Within r²SCAN+rVV10, Rb3SbTe4 in Pnma is found to have a computed smallest direct gap of 1.02 eV.
K3TlAg4F16 in P422 was studied in r²SCAN, where its volumetric mass density equals 4.71 g/cm3, its E_hull (compound itself excluded from the hull) equals 48 meV per atom, its cohesive energy equals 3.09 eV/atom and its DOS at the Fermi level equals 0.43 per eV per atom.
Within r²SCAN+DMFT on the frontier bands at 600 K, paramagnetic, VO2 in Pca21 (bands: r2scan, kelvin: 600) is found to have a long-lived local moment from DMFT on the frontier bands of 1 Bohr magnetons.
VAs2O4 in P4_2/mbc was studied in r²SCAN+U, where its shear modulus equals 29 GPa and its modulus of elasticity equals 77 GPa.
Within r²SCAN, Ca3MoO5 in P3 is found to have a volume of 13.1 Å³/atom.
a Zr2Co2In(210) slab in P4/mbm was studied in r²SCAN, where its surface energy equals 1.95 J/m^2.
Al2ZrN3 in P6_3mc was studied in r²SCAN, where its computed electronic band gap equals 0.61 eV.
Within r²SCAN+rVV10, HgBe3O4 in Pca21 is found to have a volumetric mass density of 6.89 g/cm3, an E_hull (compound itself excluded from the hull) of 87 meV per atom, a cohesive energy of 5.27 eV/atom and a DOS at the Fermi level of 0.05 per eV per atom.
NiTiTe2 in P-3m1 was studied in r²SCAN+rVV10, where its volume equals 20.2 Å³/atom.
Within r²SCAN, ReMn22B6 in Cm (remark: the magnetic order is undecided) is found to have a maximum on-site magnetic moment of 3.59 Bohr magnetons, a magnetization of 0.00 T, an abs(P(EF)) of 0.00 % and an energy change from FM to the most stable non-FM ordering of -254 meV per magnetic atom.
BaC2 in R-3m was studied in r²SCAN, where its volumetric mass density equals 4.68 g/cm3, its E_hull (compound itself excluded from the hull) equals 421 meV per atom, its cohesive energy equals 5.47 eV/atom and its DOS at the Fermi level equals 0.44 per eV per atom. Experimentally, BaC2 (tetragonal, I4/mmm) has a density of 3.895 g/cm³ (X-ray).
LiSm2YTe5 in C2/c was studied in r²SCAN (remark: 4f levels left out), where its computed smallest direct gap equals 1.06 eV.
KAl2SbO6 in C2/m was studied in r²SCAN, where its computed electronic band gap equals 4.60 eV.
Within r²SCAN+U, Mg3Ni3Fe2O9 in P31m is found to have a formation energy per atom of -1.97 eV/atom.
Within r²SCAN, Tl2MnF6 in F-43m is found to have a volume of 17.1 Å³/atom.
LiBe4N3 in Cmcm was studied in r²SCAN, where its shear modulus equals 87 GPa and its modulus of elasticity equals 220 GPa.
Within r²SCAN, Ti3Ge in Fm-3m is found to have a computed electronic band gap of 0.00 eV.
Within GGA-PBEsol, a rutile RuO2(210) slab is found to have a surface energy of 1.60 J/m^2.
Within r²SCAN, Y2Mg4C3Se in P-1 is found to have a formation energy per atom of -0.51 eV/atom.
Zn3MnO4 in P3m1 was studied in r²SCAN+U, where its volume equals 12.2 Å³/atom.
Within r²SCAN+U, Fe5AlMo2O12 in R3 is found to have a formation energy per atom of -1.91 eV/atom.
YBO3 in Pm-3m was studied in r²SCAN, where its shear modulus equals 144 GPa and its modulus of elasticity equals 366 GPa.
Within r²SCAN+U, MnTiO(PO4) in C2/c is found to have a volumetric mass density of 3.77 g/cm3 and an E_hull (compound itself excluded from the hull) of 16 meV per atom.
YScB2O6 in P-1 was studied in r²SCAN, where its bulk elastic modulus equals 183 GPa.
Within r²SCAN, Zn2O in I-4m2 is found to have a volume of 15.2 Å³/atom.
Mo3Ge2 in C2/m was studied in r²SCAN, where its volumetric mass density equals 9.51 g/cm3, its E_hull (compound itself excluded from the hull) equals 83 meV per atom, its cohesive energy equals 5.00 eV/atom and its DOS at the Fermi level equals 0.50 per eV per atom.
TiWC2 in P4/mmm was studied in r²SCAN, where its volumetric mass density equals 10.45 g/cm3, its cohesive energy equals 7.45 eV/atom and its DOS at the Fermi level equals 0.363 per eV per atom.
IrVO3 in R3c was studied in r²SCAN+U, where its volume equals 10.5 Å³/atom.
YCuSe2 in P3m1 was studied in r²SCAN+rVV10, where its volume equals 22.8 Å³/atom.
Mg3ScAlN4 in Pnnm was studied in r²SCAN, where its magnetic moment per atom equals 0.00 μB per atom.
Within r²SCAN, the (100) surface of CoZn in P4/mmm is found to have an electron work function of 4.34 eV.
Within r²SCAN+rVV10, Zn2SeS in I-42d is found to have a volumetric mass density of 4.82 g/cm3, an E_hull (compound itself excluded from the hull) of 5 meV per atom and a cohesive energy of 3.18 eV/atom.